Calculated properties

Formula; Symmetry; System; lab value; Theory; Remark; Result
monoclinic Na2Li3(N3)5; C2/m; -; -; PBEsol, on the structure from r2SCAN, of the electrons alone, at long wavelengths; -; "n (PBEsol) 1.637; Δn (PBEsol) 0.497"
hexagonal Mg2PbN; P63/mmc; -; -; DFT-r2SCAN; -; bulk modulus B0 69 GPa
tetragonal TlAlTe2; I4/mcm; -; -; DFT-HSE06; -; theoretical smallest valence-to-conduction band separation at the same k-point 1.01 eV
ZnTa2O6; P21/c; no spin; ZnTa2O6 (Pbcn): band gap = 4.36 eV; DFT-r2SCAN; -; theoretical band gap 3.45 eV
monoclinic Hf3TiO8; P2; -; -; r2SCANh; -; atomic volume 11.6 Å^3/atom
Sr6MgPdHg2; Immm; -; -; DFT-r2SCAN; -; atomic volume 36.1 Å^3/atom
orthorhombic PtGaAl; Cmce; -; -; DFT-r2SCAN; -; magnetic moment per atom 0.00 Bohr magnetons per atom
rhombohedral Ba2Ru3In; R-3m; -; -; DFT-r2SCAN; -; atomic volume 22.2 Å^3/atom
hexagonal Y2ScB6; P6/mmm; -; -; DFT-PBE; -; magnetic moment per atom 0.00 Bohr magnetons per atom
tetragonal TlHgF2; I4/mmm; -; -; r2SCAN+rVV10; -; atomic volume 18.9 Å^3/atom
orthorhombic BaZrSe3; Pnma; -; -; r2SCAN+rVV10; the crystal is unstable; reaction energy for release of solid selenium 1.60 eV per Se atom
trigonal CaCO3; P3221; -; CaCO3 (calcite, R-3c): density = 2.71 g/cm³ (at STP); DFT-HSE06; -; "theoretical smallest valence-to-conduction band separation at the same k-point 7.51 eV; density 2.73 g/cm^3"
hexagonal BaAuSb; P63/mmc; -; -; r2SCAN+rVV10; -; "density 8.24 g/cm^3; decomposition energy ΔEd (compound minus competing phases) -127 meV atom⁻¹; atomization energy per atom 4.01 eV/atom; density of states at the Fermi level 0.03 per eV per atom"
tetragonal KTaCl6; I-4; -; -; r2SCAN+rVV10; -; formation energy from the elements -1.85 eV/atom
Mg2NiNF3; P4/mmm; -; -; r2SCAN+rVV10; -; magnetic moment per atom 0.00 Bohr magnetons per atom
tetragonal Cs2ScBr5; P4/mmm; -; -; G0W0@r2SCAN; -; "minimum over k of Ec(k) − Ev(k) in r2SCAN-based G0W0 5.68 eV; difference between the direct and fundamental band gaps (G0W0 from r2SCAN) 0.06 eV"
trigonal Ba3Fe2TeO9; P-3m1; -; -; r2SCAN+U; -; theoretical smallest valence-to-conduction band separation at the same k-point 2.76 eV
Er2RhPd; P4/mmm; element: H; -; DFT-r2SCAN; -; mean hydrogen binding energy in the H-filled host 0.33 eV
SrMnHf2O6; Cmcm; -; -; r2SCAN+U; -; decomposition energy ΔEd (compound minus competing phases) 41 meV atom⁻¹
NaTlSi2O4(OH)4; P1; -; -; r2SCAN+rVV10; -; magnetic moment per atom 0.00 Bohr magnetons per atom
orthorhombic K2CaMgP2; Ibam; -; -; r2SCAN+rVV10; -; formation energy from the elements -0.88 eV/atom
tetragonal K2PtF4; I4/mmm; spin-restricted; -; DFT-r2SCAN; -; atomic volume 18.3 Å^3/atom
2H-WSeS; -; -; -; DFT-r2SCAN; -; "density 8.05 g/cm^3; decomposition energy ΔEd (compound minus competing phases) 8 meV atom⁻¹"
cubic BaRu2O6; Fm-3m; -; -; r2SCAN+rVV10; -; "maximum magnetic moment on an individual atom 1.18 μB; saturation magnetisation μ_0M_s 0.00 T; E(lowest non-FM order) − E(FM) -195 meV per magnetic atom"